Computed values

compound; case; functional; remark; PDOS of cation plane 7 at the Fermi level [per eV per cation]; PDOS of cation plane 8 at the Fermi level [per eV per cation]
short-circuited Pd(110)/Hf₀.₅Zr₀.₅O₂(001)/Pd(110) capacitor with a polar Pca2_1 film; 8 cation layers, ordered alloy, fcc Pd strained to match the film, abrupt interfaces, single domain, polarization referenced to cubic fluorite, layers numbered along the polarization direction; r²SCAN+rVV10; "not checked against measurements; an electrode reconstructed"; 0.0037; 0.044
short-circuited Mo(110)/ZrO₂(001)/Mo(110) capacitor with a polar Pca2_1 film; 8 cation planes thick, bcc Mo strained to fit the film, abrupt single-domain model, polarization counted from cubic fluorite, with 1/2 O removed and 1/2 N added for each outermost cation at its top interface, polarized away from the top interface, planes counted from the interface that the polarization points away from; r²SCAN+rVV10; not checked against measurements; 0.0070; 0.14
short-circuited TiC(111)/wz-Ga₀.₆₇Sc₀.₃₃N(0001)/TiC(111) heterostructure with each electrode terminated by its Ti plane; 8 cation planes, ordered alloy with zigzag chains of the minority cation, rock-salt TiC strained to the film, single domain, planes counted from the interface the polarization points away from; r²SCAN+rVV10; "not checked against measurements; the electrode is strained by up to 6.3%; an interface reacted"; 0.022; 0.081
short-circuited Ru(0001)/HfO₂(001)/Ru(0001) capacitor with a polar Pca2_1 film; 8 cation planes thick, hcp Ru strained to fit the film, abrupt single-domain model, polarization counted from cubic fluorite, polarized from bottom to top, with one O moved from the film's outermost layer into the electrode at the top interface, one per 79 Å², neutral cell, planes counted from the interface that the polarization points away from; r²SCAN+rVV10; "not checked against measurements; the electrode is strained by up to 6.4%"; 0.0069; 0.14
shorted FeCAP made of (001)-oriented Pca21 Hf₀.₅Zr₀.₅O₂ and (111)-oriented, tantalum-terminated TaN electrodes; 8 cation planes thick, ordered alloy, rock-salt TaN strained to fit the film, abrupt single-domain model, polarization counted from cubic fluorite, with 1/2 O removed and 1/2 F added for each outermost cation at its top interface, polarized away from the top interface, planes counted from the interface that the polarization points away from; r²SCAN+rVV10; not checked against measurements; 0.0068; 0.14
shorted FeCAP made of (001)-oriented Pca21 Hf₀.₅Zr₀.₅O₂ and (100)-oriented, oxygen-terminated IrO₂ electrodes; 8 cation planes thick, ordered alloy, rutile IrO2 strained to fit the film, abrupt single-domain model, polarization counted from cubic fluorite, with 1 O added for each outermost cation at its top interface, polarized away from the top interface, planes counted from the interface that the polarization points away from; r²SCAN+rVV10; "not checked against measurements; the film became distorted at an interface"; 0.0027; 0.046
(0001)-oriented wurtzite Al₀.₆₇Sc₀.₃₃N between shorted (110)-oriented molybdenum electrodes; 8 cation planes thick, ordered alloy with zigzag chains of the rarer cation, bcc Mo strained to fit the film, abrupt single-domain model, with Pt in place of the metal of the electrode's first plane at its top interface, polarized toward the top interface, planes counted from the interface that the polarization points away from; r²SCAN+rVV10; "not checked against measurements; an electrode reconstructed"; 0.0090; 0.041
shorted FeCAP made of (001)-oriented Pca21 ZrO₂ and (111)-oriented, titanium-terminated TiN electrodes; 8 cation planes thick, rock-salt TiN strained to fit the film, abrupt single-domain model, polarization counted from cubic fluorite, with 1/2 O removed for each outermost cation at its top interface, polarized toward the top interface, planes counted from the interface that the polarization points away from; r²SCAN+rVV10; not checked against measurements; 0.17; 0.43